formula; case; theory; remark; result
Cl-terminated Si(001)-(2×1) except at the reaction site; reaction Si4H10(g) → Si2H5* + Si2H5* (dissociative adsorption) at the two atoms of one dimer (bare Si and bare Si), 2.36 nm² cell; HSE06-D3(BJ)//r2SCAN+rVV10; not checked against measurements; "E_ads of the unreacted molecule (negative = bound) -1.17 eV; overall reaction energy, from the separated reactants to the product -2.98 eV"
SiO2(101) surface (α-cristobalite) bearing 4.9 OH/nm² as single silanols; "reaction O-Ru(EtCp)* + N2H4 → O-Ru(NHNH2)* + EtCpH (co-reactant's ligand exchange; following O-H* + Ru(EtCp)(dmpd) → O-Ru(EtCp)* + Hdmpd; the grafted Ru is bonded to one O and one OH of the surface; dmpd = 2,4-dimethylpentadienyl), 1.63 nm² cell"; r2SCAN+rVV10; "not checked against measurements; the reference surface relaxed to a lower form"; "E_ads of the unreacted molecule (negative = bound) -1.50 eV; energy of the separated products relative to the separated reactants 2.26 eV; reaction energy at the most stable site found, from separated reactants to separated products 1.94 eV; reaction energy from separated reactants to adsorbed products, before desorption -0.35 eV; E_des of the gaseous product 2.61 eV"
H-terminated Si0.5Ge0.5(100)-(2×1) with one H per dimer atom; reaction Si-H* + Hf(NEtMe)4 → Si-Hf(NEtMe)3* + HNEtMe (ligand exchange on a hydrogen-ended surface), 1.22 nm² cell; r2SCAN+rVV10; "not checked against measurements; one random arrangement of the alloy"; "E_ads of the unreacted molecule (negative = bound) -0.85 eV; energy of the separated products relative to the separated reactants -0.16 eV; reaction energy at the most stable site found, from separated reactants to separated products -0.27 eV; reaction energy from separated reactants to adsorbed products, before desorption -0.58 eV; E_des of the gaseous product 0.43 eV"
clean TiN(100); reaction H2 → H* + H* (dissociative adsorption), 1.16 nm² cell; rev-vdW-DF2//r2SCAN+rVV10; not checked against measurements; "E_ads of the unreacted molecule (negative = bound) -0.12 eV; overall reaction energy, from the separated reactants to the product 0.72 eV; energy change from the separated reactants to the product, at the best site located 0.64 eV"
NH2/NH-terminated β-Si3N4(0001) (6.0 and 6.0 nm⁻², respectively); "etch step (*N)Si(OH)3 + H2O(g) → *NH + Si(OH)4(g) (H2O breaking the last Si-N back bond; once the site has reacted with 2 H2O), 1.50 nm² cell"; RPBE//r2SCAN+rVV10; not checked against measurements; "adsorption energy E_ads prior to reaction, with negative values for exothermic adsorption -0.15 eV; ΔE (separated reactants → separated products) -0.88 eV; reaction energy from the separated reactants to the adsorbed products, before desorption -1.06 eV; desorption energy (E_des) of the gas-phase product 0.17 eV"
clean GaAs(110) surface; etch step HCl(g) → Cl (on 1 Ga) + H (on 1 As) (HCl splitting its H-Cl bond, starting over Ga and As), 1.35 nm² cell; rev-vdW-DF2//r2SCAN+rVV10; not checked against measurements; "adsorption energy ΔE_ads of the unreacted species (more negative = more strongly bound) -0.26 eV; energy of the product state with respect to the non-interacting reactants -1.15 eV"